First-principles data

Ag single adatom on one-layer MoS2, 3% biaxial stretch by DFT-PBEsol (remark: the same calculation in r2SCAN+rVV10 missed its lab check on barriers) => minimum activation energy for surface diffusion by hopping 0.080 eV
a single Co adatom on monolayer WSe2 under 1.5% of biaxial tension by HSE06//r²SCAN+rVV10 (remark: the same calculation in r2SCAN+rVV10 missed its lab check on barriers; the adatom is metastable, as it's lower once it enters or rearranges the surface; it may sink or react before it hops) => minimum activation energy for surface diffusion by hopping 0.725 eV